DFT results

Ag₂GaBO₄ (I-4), at 300 K by DFT-r2SCAN -> cubic forces at classical thermal displacements percent of harmonic 16, four phonon percent of heat carrying phonons scattering 32, tunnelling percent of conductivity 20